Calculated properties

formula, space group, system, method, remark, result
amorphous SiO₂ surface bearing 4.1 OH groups per nm², -, "reaction O-H* + Ru(EtCp)2 → O-Ru(EtCp)* + EtCpH (Ru(EtCp)2 = bis(ethylcyclopentadienyl)ruthenium) at a full inhibitor layer of (3-aminopropyl)triethoxysilane (bound by APTES + H* → SiC7H18NO2* + C2H6O; 1.4 per nm²), less one molecule per cell,, 1.45 nm² supercell, gas pressure 10 Pa", transition-state theory on HSE06-D3(BJ)//r²SCAN+rVV10, "not checked against measurements; one patch of a glass that a learned potential made; the product can fall back, so it assumes a further step that takes 1 s; the slab has a lower form; with estimated vibrations", "log10 of the site-normalized net reaction rate in s⁻¹ at 150 °C, with competing channels neglected -20.8; log10 of the site-normalized net reaction rate in s⁻¹ at 250 °C, with competing channels neglected -17.1; log10 of the site-normalized net reaction rate in s⁻¹ at 350 °C, with competing channels neglected -14.8"
"In-Ga-Zn oxide (amorphous, 2:1:3 metal atomic ratio)", -, "O atom (bonded to 3 In and 1 Zn; 2.52 Å from the defect) at an O vacancy holding one H (charge +1; as H on metal; the missing O was bonded to 1 In and 2 Zn; nearest metals Zn at 2.0 Å, Zn at 2.2 Å, In at 2.5 Å, Zn at 3.0 Å and In at 3.1 Å)", r²SCAN, "such values missed their lab check; a learned potential made the glass; the sign means little, as η is near 1", C_Q (e²qQ/h) of ¹⁷O -1.79 MHz; EFG asymmetry parameter η 0.93
N occupying the oxygen site in amorphous 2:1:1 In-Ga-Zn oxide, -, "in place of O that was bonded to Ga at 1.86 and 1.88 Å, Zn at 2.10 Å and In at 2.14 Å, Fermi energy at the conduction band edge, with respect to ½N₂ and ½O₂", HISS, "a learned potential made the glass; not checked against measurements, and a related check on crystals missed; one site in one model", E_f (q = +1) 6.12 eV; E_f (q = -1) 3.24 eV
single cobalt adatom on the clean (100) surface of silicon with a p(2×2) buckled-dimer reconstruction, -, no reaction with the surface, HSE06+D3(BJ)//r²SCAN+rVV10, the same calculation in r2SCAN+rVV10 missed its lab check; an atom lies within the surface; the program warned about an electronic state, adsorption energy relative to the isolated gas-phase atom (positive = exothermic) 2.07 eV
the gas-phase ion-pair formation e⁻ + SiPh(OMe) → SiPh⁺ + OCH3⁻ + e⁻, -, -, r²SCAN-D4//ωB97X-D3(BJ), not checked against measurements, thermodynamic energy threshold E_thr at 0 K 9.68 eV
gas-phase dissociative electron attachment e⁻ + AlMe3(OH2) → AlMe2(OH2)⁻ (as loosely held pieces) + CH3, -, -, B2GP-PLYP-D3(BJ)//ωB97X-D3(BJ), not checked against measurements, thermodynamic energy threshold E_thr at 0 K 2.85 eV
amorphous InGaZnO4 of low density (5.53 g/cm³), -, "Zn atom (bonded to 4 O and 1 H; to 4 O without the defect; 1.71 Å from the defect) at interstitial H (charge -1; as H on metal; nearest metals Zn at 1.6 Å, Zn at 1.7 Å, Zn at 2.9 Å, Zn at 3.1 Å and In at 3.3 Å)", r²SCAN, "not checked against measurements; a learned potential made the glass; usually not the lowest form at this charge; without the cell's charged background, about 0.2 eV higher per unit of positive charge; with the core hole its sign may differ", initial-state Zn 1s core-level shift (CLS) from the mean Zn binding energy in the defect-free film -0.18 eV; initial-state ΔBE(Zn 1s) vs. the same atom without the defect -0.17 eV
gas-phase reaction CH3C(CH2)NH2 → CH3C(CH2)NH + H, -, -, optB88-vdW//PBE0-D3(BJ), -, ΔrH(298 K) 364.5 kJ mol⁻¹
β-Si3N4(0001) with 6.0 NH2 and 6.0 NH per nm², -, "etch step (*N)2(*NH)ZrF + HF(g) + H2O(g) → (*N)2ZrF2···*NH2 + H2O(g) (HF adding across the Zr-N back bond (to *NH), with H2O as the proton's relay; Zr in place of the reacting Si atom; the site also has a dative bond to *NH), 1.50 nm² cell", r²SCAN+rVV10, this method missed its lab check on barriers, activation energy from the adsorbed state 0.42 eV; ΔE‡ measured from the separated reactants -0.99 eV; reverse barrier from the adsorbed products 1.19 eV
zinc-blende AlP, F-43m, Sn on P's site, r²SCAN, this charge state isn't settled, "Q_Bader(Sn), q = +2 -0.86 e; Q_Bader(Sn), q = +1 -1.28 e"
reaction Mo((CH3)3CN)2(N(CH3)2)2* → Mo((CH3)3CN)(N(CH3)2)2* + (CH3)3CN* on Mo(111), -, -, harmonic transition-state theory on r²SCAN+rVV10//rev-vdW-DF2, the same calculation in rev-vdW-DF2 missed its lab check on barriers, "log10 of the forward rate coefficient in s⁻¹ at 200 °C 10.4; log10 of the forward rate coefficient in s⁻¹ at 300 °C 10.8; log10 of the forward rate coefficient in s⁻¹ at 400 °C 11.1; log10 of the reverse rate constant in s⁻¹ at 300 °C, per site at unit coverages -5.2; log10 of the reactive sticking coefficient at 300 °C 0.0"
reaction TiCp2* + H* → Ti(Cp)* + CpH* on Al-terminated Al3Ti(110), -, -, harmonic transition-state theory on r²SCAN+rVV10//rev-vdW-DF2, "the same calculation in rev-vdW-DF2 missed its lab check on barriers; a lower path, on which other bonds change too, may exist; the barrier may be far too high, as the path may not begin at the reactant's lowest pose; the path may not begin at the reactant's pose; DFT didn't follow the whole path", "log10 of the reverse rate constant in s⁻¹ at 300 °C, per site at unit coverages 2.9"
bare α-Al₂O₃(0001) slab, -, "ordered monolayer of the sulfonic acid C6H6O3S (R-SO3H → RSO3* + H*, R = phenyl, H* on a surface anion), 2.56 molecules/nm², 1 per cell", rev-vdW-DF2, not checked against measurements, grafting energy per molecule from the vapour onto the ungrafted surface (favourable when negative) -3.20 eV; reaction energy per unit area relative to the uncoated surface and gas-phase molecules (negative = favorable) -8.2 eV/nm²
"dissociative attachment of a free electron to GaH₂Br (gas phase, products GaHBr⁻ and H)", -, -, B2GP-PLYP-D3(BJ)//ωB97X-D3(BJ), not checked against measurements, thermodynamic energy threshold E_thr at 0 K 1.23 eV
gaseous Fe(O2CH), -, name: (formato)iron, ωB97M-V//ωB97X-D3(BJ), "the quartet is spin-contaminated, so the true gap may differ much; a ground state's spin is unsure", ΔEel(sextet → quartet) 0.05 eV
the reaction CN* → C* + N* on Al/Sc-terminated Al3Sc(111), -, -, r²SCAN+rVV10//rev-vdW-DF2, not checked against measurements; the surface itself rearranges; an adsorbed atom has sunk below the surface, reaction energy with each species adsorbed separately -0.83 eV
Ge-Si bond oxidation in SiGe (modeled as a GeH(GeH₃)₂-SiH₃ cluster) by peracetic acid (PAA) in aqueous solution, -, "oxidation by a one-step mechanism, 1 mol dm⁻³ etchant, 3 explicit water molecules added", ωB97M-V/C-PCM//B3LYP-D4, this method missed its lab check; ωB97M-V's barriers for Ge and SiGe are far above those from measured etch rates, "effective activation Gibbs energy at 25 °C (maximum rise above the lowest preceding minimum, reactants included) 122.5 kJ mol⁻¹; log10 of the per-bond transition state theory rate in s⁻¹ at 25 °C in 1 M etchant -8.7"
amorphous In-Ga oxide (In:Ga = 2:1), -, "In atom (bonded to 5 O at 2.03 to 2.39 Å), defect-free, quenched sample 1", r²SCAN, "such values missed their lab check, which had only other elements; a learned potential made the glass", ¹¹⁵In quadrupolar coupling constant C_Q -191 MHz; EFG asymmetry parameter η 0.26
gaseous ZrI, -, name: zirconium monoiodide, r²SCAN-D4//ωB97X-D3(BJ), "not checked against measurements; a ground state's spin is unsure; probably a little low, as the bonds to iodine come out too short", EA_v 0.91 eV
TiN(111)/Hf₀.₅Zr₀.₅O₂/TiN(111) heterostructure with an orthorhombic Hf₀.₅Zr₀.₅O₂ layer, -, O atom (bonded to 2 Hf at 1.99 to 2.10 Å and 1 Zr at 2.13 Å; 3.6 Å into the orthorhombic Hf0.5Zr0.5O2 from the electrode's outer plane that the polarization points away from) in a stack, PBEsol ΔSCF on r²SCAN geometries, atoms' shifts narrowly missed their lab check; one small model of the interface; the stack's own moments are left out; the oxide's binding energies are probably too high, "O 1s CEBE (zero at EF, scale calibrated to one measured line) 531.55 eV"
gaseous [NiBr2]2, -, -, PBE0-D3(BJ), a ground state's spin is unsure, "dipole moment of the molecule, μ 0.01 D; energy of the highest-lying occupied molecular orbital -8.33 eV; theoretical HOMO–LUMO gap 4.04 eV; ZPVE 11.0 kJ mol⁻¹; standard molar entropy S°_m(298 K) 460 J/(mol K); harmonic wavenumber of the strongest infrared band 339 cm^-1"
gas-phase dissociative ionization e⁻ + Zr(vinyl)Cl3 → Zr(vinyl)Cl2 + Cl⁺ + 2 e⁻, -, -, r²SCAN-D4//ωB97X-D3(BJ), not checked against measurements, thermodynamic energy threshold E_thr at 0 K 17.96 eV
abstraction reaction Zn(C₂H₅)₂ + OH → Zn(C₂H₄)(C₂H₅) + H₂O in the gas phase, -, -, ωB97X-D3(BJ), -, "Hirshfeld partial charge on the Zn atom of the first product 0.46 e; d(O–H) of the new bond in the second product 0.96 Å; O-H Mayer BO (bond formed, product 2) 1.00; Hirshfeld (stockholder) charge on the second product's O atom -0.33 e"
"gadolinium and niobium co-doped tetragonal-phase Hf₀.₅Zr₀.₅O₂ (P42/nmc), at 12.5% and 12.5% of cation sites, respectively", -, "zero stress, one Hf₁₂Zr₁₂Gd₄Nb₄O₆₄ special quasirandom structure (SQS)", r²SCAN+rVV10, -, effective coordination number of niobium 4.3; mean bond length at Nb sites 1.916 Å; effective coordination number of oxygen 3.1; mean bond length at O sites 2.127 Å
bond-breaking step that turns adsorbed CH₃CCHC(CH₃)O into adsorbed CH₃CCHC(CH₂)O plus hydrogen adatom on Co/Si-terminated CoSi(100), -, -, harmonic transition-state theory on rev-vdW-DF2, this method missed its lab check on barriers, "log10 of the forward rate coefficient in s⁻¹ at 200 °C 8.4; log10 of the forward rate coefficient in s⁻¹ at 300 °C 9.3; log10 of the forward rate coefficient in s⁻¹ at 400 °C 9.8; log10 of the reverse rate constant in s⁻¹ at 300 °C, per site at unit coverages 10.2"
Ru₂Si, "Pnma, no. 62", -, RPBE on rescaled r²SCAN geometries, not checked against measurements, area-normalized bulk ballistic conductance G_bal/A along [100] at room temperature 0.500 ×10¹⁵ S/m²
wurtzite AlN, P63mc, "interstitial H, charge -1, no free-carrier scattering, averaged over directions", r²SCAN + T-matrix and Boltzmann transport, this method missed its lab check on dopants that give free carriers; the defect's scattering is probably a little low, "lattice contribution to the thermal conductivity at room temperature with 1 × 10¹⁷ defects per cm³ 344 W/(m K); κph (T = 300 K, n_def = 1 × 10¹⁸ cm⁻³) 343 W/(m K); 300 K lattice thermal conductivity at a defect density of 1E19 cm-3 333 W/(m K); 300 K lattice thermal conductivity at a defect density of 1E20 cm-3 267 W/(m K); lattice part of the thermal conductivity at room temperature with 1 × 10²¹ defects per cm³ 127 W/(m K)"
"In-Ga-Zn oxide (amorphous, 3:1:1 metal atomic ratio)", -, "Ga atom (bonded to 4 O; 3.59 Å from the defect) at an O vacancy (charge 0; the missing O was bonded to 2 In and 2 Zn; nearest metals In at 1.7 Å, Zn at 2.1 Å, In at 2.2 Å, Zn at 2.6 Å and Ga at 3.2 Å)", LAK on r²SCAN geometries, such values missed their lab check; a learned potential made the glass, nuclear quadrupole coupling constant C_Q of ⁷¹Ga 12.2 MHz
OH⁻ + IrCl₂ fragmentation channel in DEA to gaseous IrCl₂(OH), -, -, r²SCAN-D4//ωB97X-D3(BJ), not checked against measurements; a ground state's spin is unsure, thermodynamic energy threshold E_thr at 0 K 1.08 eV
"freestanding ZrO₂ membrane with (111) faces and 5 cation layers, derived from the polar oIII polymorph (Pca2_1)", -, "polarization along c, H₂O adsorbed on both sides, 3 per side per 46 Å² surface cell", one-shot HSE06 on r²SCAN+rVV10 orbitals and geometries, this method missed its lab check; sensitive to the arrangement of H; the k-mesh can miss a band edge, ionization energy from the bulk VBM at the positive polar surface 6.48 eV; depth of the bulk valence band maximum below the vacuum level of the negative polar face 8.21 eV
rutile SnO₂, "P4₂/mnm, no. 136", As interstitial, HSE, a lower state may be missing; this method missed its lab check, most positive thermodynamically stable charge state 5 e; lower limit of the stable charge states 0.00 e
Ta substituting for one Si atom in the outermost atomic layer of Si-terminated NiSi₂(111), -, Ta moves off-site on relaxation, rev-vdW-DF2, -, height h of Ta above the top atoms of the bare surface -2.15 Å; Δr(Ta) relative to the lattice site 2.15 Å; shortest Ta–Si distance 2.51 Å; shortest Ta–Ni distance 2.75 Å; QTAIM charge of Ta 0.86 e; greatest distance moved by a host atom 0.38 Å